Simulation summary

PW91 predicts that Pb3Si2C (space group I-4m2) has an electronic DOS in a window of about ±0.2 eV centered on the Fermi energy of 0.208 states/eV per atom. DFT (r2SCAN) gives PtRh (space group R-3m) an electronic DOS in a window of about ±0.2 eV centered on the Fermi energy of 1.634 states/eV per atom and a Fermi-surface average of vF of 4.371 10⁵ m/s. DFT (r2SCAN) predicts that the (100) surface of TaNbC2 (space group C2/m) (4.4 Å film) has an electronic DOS in a window of about ±0.2 eV centered on the Fermi energy of 0.315 states/eV per atom. DFT (PBEsol) predicts that a (110) film of Nb (about 9 Å thick, with W for the outermost Nb) has an electronic DOS in a window of about ±0.2 eV centered on the Fermi energy of 0.869 states/eV per atom. PBE+D3 predicts that a (111)-oriented film of Al (roughly 12 Å in thickness, outermost Al sites occupied by Sb) (remark: doubtful: the k-mesh, or the interpolation on it, may be too coarse) has an electronic DOS in a window of about ±0.2 eV centered on the Fermi energy of 0.412 states/eV per atom. DFT (LDA) gives the (100) surface plane of NiCoTiSi2 (space group I-4m2) (film thickness 3.6 Å) an electronic DOS in a window of about ±0.2 eV centered on the Fermi energy of 0.791 states/eV per atom. DFT (PBEsol) gives Pd2Co3 (space group I4/mmm) an electronic DOS in a window of about ±0.2 eV centered on the Fermi energy of 0.983 states/eV per atom, a near-EF spin polarization of -67.90 % and a maximum atom-resolved spin moment of 1.871 μB. DFT (r2SCAN) predicts that the (010) surface of WMo2 (space group Fmmm) (11.1 Å film) has an electronic DOS in a window of about ±0.2 eV centered on the Fermi energy of 0.695 states/eV per atom. DFT (PBE) predicts that the (10-10) surface plane of Hf2CO (space group R-3m) (film thickness 3.7 Å) has an electronic DOS in a window of about ±0.2 eV centered on the Fermi energy of 0.627 states/eV per atom. DFT (LDA) gives Cu4Ag3Pt (space group R3m) an electronic DOS in a window of about ±0.2 eV centered on the Fermi energy of 0.293 states/eV per atom. DFT (r2SCAN) predicts that the (110) surface plane of MoTiN (space group I41md) (film thickness 7.4 Å) has an electronic DOS in a window of about ±0.2 eV centered on the Fermi energy of 0.738 states/eV per atom. DFT (LDA) gives PdBi (space group P63/mmc) an electronic DOS in a window of about ±0.2 eV centered on the Fermi energy of 0.477 states/eV per atom and a Fermi-surface average of vF of 8.524 10⁵ m/s. DFT (PBEsol) predicts that the (10-10) surface plane of TaBaS3 (space group P63/mmc) (film thickness 11.8 Å) (remark: doubtful) has an electronic DOS in a window of about ±0.2 eV centered on the Fermi energy of 0.296 states/eV per atom. DFT (r2SCAN) predicts that a free-standing 2D crystal of CrWSn2S8 (space group Pmm2) (2-layer) has an electronic DOS in a window of about ±0.2 eV centered on the Fermi energy of 0.396 states/eV per atom. LDA (VWN) predicts that cubic ScN has an electronic DOS in a window of about ±0.2 eV centered on the Fermi energy of 0.031 states/eV per atom. PBE+D3(BJ) gives ordered Hf0.5Zr0.5SeTe (space group P2/m) an electronic DOS in a window of about ±0.2 eV centered on the Fermi energy of 0.212 states/eV per atom. PBE+D3(BJ) predicts that a sheet of 2H-TaS2 (space group P63/mmc) (3 layers) has an electronic DOS in a window of about ±0.2 eV centered on the Fermi energy of 0.748 states/eV per atom. PBE+D3(BJ) predicts that a sheet of NiTe (space group R-3m) (2 layers) has an electronic DOS in a window of about ±0.2 eV centered on the Fermi energy of 0.734 states/eV per atom. DFT (r2SCAN) gives the (11-20) surface plane of AlCu (space group R-3m) (film thickness 5.5 Å) (remark: doubtful) an electronic DOS in a window of about ±0.2 eV centered on the Fermi energy of 0.416 states/eV per atom. DFT (PBEsol) predicts that the (110) surface of MgLiSn (space group F-43m) (6.7 Å film) has an electronic DOS in a window of about ±0.2 eV centered on the Fermi energy of 0.642 states/eV per atom. DFT (PBEsol) predicts that the (11-20) surface plane of WC-type TaN (film thickness 7.3 Å) has an electronic DOS in a window of about ±0.2 eV centered on the Fermi energy of 0.533 states/eV per atom. DFT (PBEsol) predicts that FeCrV2 (space group P4/mmm) has an electronic DOS in a window of about ±0.2 eV centered on the Fermi energy of 0.653 states/eV per atom, a Fermi-surface average of vF of 2.405 10⁵ m/s, a shear modulus (VRH average) of 96.68 GPa, an E_VRH of 256.3 GPa, a stiffness matrix element C11 of 456.8 GPa and a stiffness matrix element C12 of 146.5 GPa. DFT (PBE) predicts that the (010) surface plane of Al3Ni (space group C2/m) (film thickness 5.6 Å) (remark: doubtful: the average over energy may be far from the value at the Fermi level itself, and can even change the other way) has an electronic DOS in a window of about ±0.2 eV centered on the Fermi energy of 0.585 states/eV per atom. DFT (PBE) predicts that the (001) surface plane of rock salt TaC (film thickness 4.5 Å) has an electronic DOS in a window of about ±0.2 eV centered on the Fermi energy of 0.367 states/eV per atom.